Formula  Case  Functional  Remark  Segregation energy from its most stable form, which pushes one Ni off its site into an interstice, in bulk NiSi (negative if bound) (most stable site) [eV]
O in an interstitial site at the (110) twin boundary of MnP-structured NiSi  0.68 nm² per solute atom  DFT (r2SCAN)  not checked against measurements  -0.76